| Crystal | Space group | Case | Functional | Remark | Result |
|---|---|---|---|---|---|
| Ir(111)-(2×2) with 0.25 ML of O in fcc sites | - | C atom (bonded to 3 H and Al; one of 2 alike) of intact adsorbed AlMe2Cl, adsorbate coverage of 0.98 per nm² | RPBE ΔSCF on r2SCAN+rVV10 geometries | its lab check passed, but had no case like this; at best metastable, as a reacted form is lower | C 1s core-level binding energy (CLBE, Fermi-level reference, aligned to one measured peak) 282.63 eV |
| the reaction Mo(CH2CCH2)Cp(CO)2* → MoCp(CO)2* + CH2CCH2* on Mo(111) | - | - | harmonic transition-state theory on rev-vdW-DF2 | this method missed its lab check on barriers | log10 of the forward rate coefficient in s⁻¹ at 200 °C 6.3; log10 of the forward rate coefficient in s⁻¹ at 300 °C 7.5; log10 of the forward rate coefficient in s⁻¹ at 400 °C 8.3; lg(k_rev/s⁻¹) at 300 °C, site-normalised, unit coverages 4.5 |
| Dy2O3 | Ia-3 | Ca on Dy's site, on the 8a site with 6 O neighbours at a mean 2.28 Å, with the pure elements as reservoirs | rev-vdW-DF2 with HSE06 band edges | the guest's 4f shell is frozen; not checked against measurements | E_form (EF at midgap) 2.05 eV; preferred defect charge q with the electron chemical potential at mid-gap -1 e |
| adsorbed B atom on the Pt(111) surface | - | B at its most stable site, 2.1 atoms/nm² | r2SCAN+rVV10 on rescaled rev-vdW-DF2 geometries | the same calculation in rev-vdW-DF2 missed its lab check on pure metals | E_ads(B) vs. BH3(g) − 3/2 H2(g) (exothermic if < 0) -1.69 eV |
| reaction Ni(CO)4* → Ni(CO)3* + CO* on Al/Ni-terminated NiAl(110) precovered with 2.1 C2H5 per nm² | - | 0.94 nm² surface supercell | harmonic transition-state theory on optB88-vdW//rev-vdW-DF2 | the same calculation in rev-vdW-DF2 missed its lab check on clean surfaces' barriers; no saddle was found on the path; may be too fast, as any rise to the separated fragments isn't counted | log10(sr) at 300 °C, with sr the reactive sticking coefficient without blocking by the layer 0.0 |
| gas-phase dissociation MgH(OEt) → MgH + OEt | - | - | B2GP-PLYP-D3(BJ)//ωB97X-D3(BJ) | not checked against measurements; a structure keeps a stray imaginary mode | BDE(0 K) 4.17 eV |
| RhAl | Pm-3m | Cr substituting for Al at the (110) antiphase boundary, fault vector 1/2[1-11], slid laterally off the ideal configuration | r²SCAN | not checked against measurements | E_seg at the site nearest the fault plane, negative for binding 0.097 eV |
| the gas-phase dissociative ionization e⁻ + TiF4(OMe2) → TiF3(OMe2)⁺ + F + 2 e⁻ | - | - | r2SCAN-D4//ωB97X-D3(BJ) | not checked against measurements | Eth (thermochemical, 0 K) 12.42 eV |
| the gas-phase dissociative ionization e⁻ + PtO(OH)2 → Pt(OH)2⁺ + O + 2 e⁻ | - | - | CCSD(T)//ωB97X-D3(BJ) | not checked against measurements; some of this molecule's thresholds have a large triples correction; a ground state's spin is unsure | Eth (thermochemical, 0 K) 12.78 eV |
| rearranged amorphous SiO2 with free OH groups after adsorption of 4.1 HF/nm² | - | surface unit cell of 1.45 nm² | r2SCAN+rVV10 | a rebuilt layer, which a real surface needn't reach; one patch of a glass that a learned potential made | mean net atomic charge (Bader) before modification, surface Si that gains 1 added F neighbours 3.33 e; mean atoms-in-molecules (AIM) Bader charge after the modification for surface Si having 1 added F in its coordination shell 3.36 e; mean d(Si–O) of intact back bonds, pre-modification, surface Si receiving 1 added F 1.639 Å; mean d(Si–O) of intact back bonds, post-modification, surface Si with 1 added F 1.613 Å |
| amorphous SiOCN with 11 at.% H (Si40O40N18C10H14 model) | - | reaction Si-N + NH3 → Si-NH2 + H-N of one molecule with one Si-N bond, at the bond site of the lowest-energy saddle point identified | r2SCAN+rVV10 | barely checked against measurements; the glass is a bond-switching model; probably about 0.2 eV too low, to judge by coupled cluster on molecules; includes the molecule's move from another atom, where it may react more easily | ETS − E(lowest state of the molecule beside the bond) 0.73 eV |
| am-HfO2 with a surface OH concentration of 6.7 per nm² | - | N atom (bonded to H, N and C; donating an H bond to O) of intact adsorbed benzotriazole, adsorbate coverage of 0.84 per nm² | HSE06 ΔSCF on r2SCAN+rVV10 geometries | not checked against measurements; one small patch, and a learned potential made the glass | core-level N 1s binding-energy shift (relative to N bonded to H, C and N in gaseous benzotriazole) -1.15 eV |
| a-InGaZnO (In:Ga:Zn = 5:1:6) | - | Zn atom (bonded to 4 O at 1.96 to 2.02 Å), sample 2, generated by quenching, no defect introduced | r²SCAN | such values missed their lab check; a learned potential made the glass; the sign means little, as η is near 1 | ⁶⁷Zn C_Q 18.1 MHz; quadrupole asymmetry parameter η 0.94 |
| gaseous SiCl3(OtBu) | - | name: (tert-butoxy)trichlorosilane | binary-encounter-Bethe (BEB) theory on Hartree-Fock orbitals with an ωB97M-V threshold | not checked against measurements | total ionisation cross section σ_ion for 12 eV electrons 0.123 Å²; total ionisation cross section σ_ion for 15 eV electrons 1.53 Å²; total ionisation cross section σ_ion for 20 eV electrons 6.47 Å²; total ionisation cross section σ_ion for 30 eV electrons 14.0 Å²; total ionisation cross section σ_ion for 50 eV electrons 20.7 Å²; total ionisation cross section σ_ion for 70 eV electrons 22.3 Å² |
| polar orthorhombic (Pca21) ZrO2 with La on 6.25% of the cation sites, Al on 6.25% of the cation sites and compensating vacancies on 3.12% of the O sites | - | stress-free, one quasi-random Zr28La2Al2O62 cell, single domain, axis 1 the long one and 3 along the polarization as counted from fluorite | r²SCAN | not checked against measurements; the polar phase is strongly distorted | piezoelectric tensor component e33 -1.39 C/m2; piezoelectric tensor component e31 0.22 C/m2; piezoelectric tensor component e32 -2.64 C/m2; piezoelectric tensor component e15 0.02 C/m2; piezoelectric tensor component e24 1.12 C/m2 |
| zinc-blende SiGe | F-43m | interstitial H, an ordered alloy, charge +1, C3v symmetry, atom: the defect's H, with 1 Si and 1 Ge as neighbours | r²SCAN | - | on-site IFC along the stiffest principal axis (rest of the lattice fixed) 15.6 eV/Å²; middle eigenvalue of the on-site force-constant matrix with all other atoms held fixed 0.38 eV/Å²; on-site force constant along the softest direction (all other atoms fixed) 0.37 eV/Å²; decrease in harmonic zero-point energy on replacing hydrogen with deuterium 48 meV |
| amorphous HfAl2O5 with one added Ru atom | - | q = +2, mean over supercells | r²SCAN | a learned potential made the glass; an electronic state is unsure | Bader atomic charge of Ru at the TS of the hop 0.99 e; total magnetic moment at the transition state of migration 1 μ_B; Ru nearest-neighbor distance at the top of the migration barrier 1.98 Å; E_strain(TS) of the amorphous host, migration 4.44 eV |
| zirconium-doped wurtzite Zn0.67Mg0.33O (4.17% of the cation sites) with 4.17% compensating cation vacancies | - | fully relaxed Zn28Mg16Zr2O48 supercell, one special quasi-random structure | r2SCAN+rVV10 | not checked against measurements | static dielectric constant in the c-plane, strain-clamped 7.29; static k value along c at fixed strain 11.37 |
| phosphorus at the Σ5 (310)[001] symmetric tilt grain boundary in fcc copper | - | one solute per 0.81 nm² of boundary area | RPBE | only its sign in r2SCAN was checked against measurements | change in ideal work of separation per segregant atom, Rice-Wang thermodynamic model, segregant remaining at its as-fractured site (negative if embrittling) -0.47 eV |
| one He atom on free-standing monolayer h-BN with a ten-atom hole (two fused rings) whose 8 rim atoms each carry one H | - | the relaxed defect's two sides differ, and one is called the upper | transition-state theory on r2SCAN+rVV10 | not checked against measurements; rough, by a factor of ten or more; no tunnelling | log10 of the number of permeation-barrier crossings per pore per second from feed gas at 1 bar and 25 °C 6.5; log10 of the pre-exponential factor in s⁻¹ for permeation per pore from the gas at 1 bar and 25 °C 7.5; log10 of the number of permeation-barrier crossings per pore per second from feed gas at 1 bar and 400 °C 7.3; log10 of the pre-exponential factor in s⁻¹ for permeation per pore from the gas at 1 bar and 400 °C 7.7 |
| EtOH adsorbed on fluorinated anatase TiO2(101), with 5.2 terminal F and 5.2 bridging F per nm² | - | coverage 0.86 per nm², intact | r2SCAN+rVV10 | not checked against measurements | adsorption energy (negative if bound) -0.70 eV |
| reaction Ni(acac)2* + H* → Ni(acac)* + Hacac* on Ni/Si-terminated NiSi(111) | - | Hacac: acetylacetone (enol), acac: acetylacetonate | harmonic transition-state theory on RPBE//rev-vdW-DF2 | only an estimate, as no saddle converged | lg(k_rev/s⁻¹) at 300 °C, site-normalised, unit coverages -2.8 |
| a-InGaZnO (In:Ga:Zn = 4:2:3) | - | O atom (of a hydroxyl; neighbours Zn at 1.98 Å (which has 4 O), Zn at 2.05 Å (4 O), Zn at 2.06 Å (4 O); H at 0.989 Å; 0.99 Å from the defect) at interstitial H (charge +1; as a hydroxyl; nearest metals Zn at 2.3 Å, Zn at 2.4 Å, Zn at 2.8 Å, In at 2.9 Å and Zn at 2.9 Å) | HSE06 ΔSCF on r2SCAN geometries | a learned potential made the glass; without the cell's charged background, about 0.2 eV higher per unit of positive charge | core-electron binding energy shift ΔCEBE of O 1s from the O mean in the defect-free film 1.41 eV |
| antipolar orthorhombic (Pbca) Hf0.5Zr0.5O2 with Gd on 12.5% of the cation sites and Ta on 12.5% of the cation sites | - | stress-free, one quasi-random Hf12Zr12Gd4Ta4O64 cell | r2SCAN+rVV10 | - | effective coordination number of tantalum 6.6; average bond length of Ta 2.048 Å; effective coordination number of oxygen 3.3; average bond length of O 2.137 Å |
| Si(100)-(2×1) with H-Si-Si-H surface dimers | - | reaction Si-H* + ZrCl4 → Si-ZrCl3* + HCl (ligand exchange on a hydrogen-ended surface), surface cell area 1.18 nm² | r2SCAN+rVV10 | not checked against measurements | ΔE‡ (from the adsorbed state) 1.64 eV; relative energy of the transition state (zero = separated reactants) 1.17 eV; Eb,rev referenced to the adsorbed products 0.20 eV; ΔE‡_overall, largest rise from any state to a subsequent one, desorption step included 1.86 eV |
| (110) face of bare tungsten | - | ordered monolayer of the phosphonic acid C6H7O3P (R-PO(OH)2 → RPO3H* + ½ H2, R = phenyl), molecular coverage 3.54 nm⁻², 1 per periodic cell | r2SCAN+rVV10 on rev-vdW-DF2 geometries | not checked against measurements | reaction energy per molecule relative to the uncoated surface and gas-phase molecules (negative = favorable) -3.22 eV; work function Φ of the uncoated substrate 5.02 eV |
| the aqueous cleavage of the Si-O bond of Si(OH)2F-OSiH3 (a cluster model of SiO2) by water (helped by F⁻) | - | 3 further explicit waters, etchant at 1 mol/L, associative path | PBE0-D3(BJ)/SMD//B3LYP-D4 | this method missed its lab check | ΔGRC relative to isolated reactants (T = 25 °C) -6.1 kJ mol⁻¹; G(TS1) − G(separated reactants) for Si–O formation at 25 °C 33.1 kJ mol⁻¹; Gibbs free energy of the first intermediate (adduct) relative to the separated reactants at 25 °C 30.9 kJ mol⁻¹; G(INT2, adduct) − G(separated reactants) at 25 °C 36.1 kJ mol⁻¹; Gibbs free energy of TS3 (Si-O bond cleavage and H transfer) relative to the separated reactants at 25 °C 42.3 kJ mol⁻¹; Gibbs free energy of the product complex relative to the separated reactants at 25 °C 7.7 kJ mol⁻¹ |
| F⁻ attack on an In(OH)F(H2O)-OIn(OH)2(H2O) cluster representing In2O3 with In–O bond rupture in aqueous medium | - | explicit solvation by 3 further H2O, 1 mol dm⁻³ etchant, mechanism in which the metal first coordinates the new ligand | PBE0-D3(BJ)/SMD//B3LYP-D4 | this method missed its lab check; in ωB97M-V/SMD it lies below a neighboring minimum, so is no barrier from that side; includes the metal's uptake of water; the metal may hold too few waters; forms with a further bridge, which can be much lower, were left out | G_rel(TS2) at 25 °C (In–O bond rupture, isolated reactants = 0) -8.0 kJ mol⁻¹ |
| gas-phase electron-impact dissociative ionization Be(OH) + e⁻ → OH⁺ + Be + 2e⁻ | - | - | B2GP-PLYP-D3(BJ)//ωB97X-D3(BJ) | not checked against measurements | Eth (thermochemical, 0 K) 17.58 eV |
| a free-standing (011) film of 8 cation layers cut from polar orthorhombic (Pca21) ZrO2 | - | polar axis c, with 1 NH3 taken up on each face per 38 Å² cell | one-shot HSE06 on r2SCAN+rVV10 orbitals and geometries | this method missed its lab check; it may have no barrier to the lower form; sensitive to the arrangement of H; only metastable; the k-mesh can miss a band edge | ionization energy (IE) from the bulk VBM at the face with positive polarization charge 6.32 eV; IE from the bulk valence band edge (P⁻ face) 8.26 eV |
| H-covered Ge(110) with one adatom bound to each topmost Ge | - | etch step (*Ge)(*GeH)2GeH + HF(g) + H2O(g) → (*Ge)(*GeH)2GeF + H2(g) + H2O(g) (HF replacing H, with H2O as the proton's relay), 1.36 nm² supercell | transition-state theory on RPBE//r2SCAN+rVV10 | r2SCAN+rVV10 missed its lab check on barriers | log10 of the forward rate constant (s⁻¹) at 25 °C, starting from the adsorbed reactant -16.5 |
| wurtzite AlN with Mg on 12.5% of the cation sites and Ti on 12.5% of the cation sites | - | stress-free, one quasi-random Al36Mg6Ti6N48 cell, single domain | r2SCAN+rVV10 | not checked against measurements | piezoelectric tensor component e33 1.96 C/m2; piezoelectric tensor component e31 -0.62 C/m2; piezoelectric tensor component e15 -0.24 C/m2; effective piezoelectric stress coefficient e31,f of a clamped film -1.47 C/m2 |